Simulation summary

Q: What does PET-OMAD-S (machine-learned potential) give for cubic Laves phase HfW2 (-0.5% uniaxial strain along [111])?
A: The energy difference ΔE with respect to the unstrained lattice is 0.338 meV per atom and the σ (uniaxial, tension positive) is -1.199 GPa.

Task: estimate the mBJ result for ZnGeN2 (space group R-3m) (+1.2% biaxial strain in the (0001) plane).
Answer: electron effective mass 0.37 m_e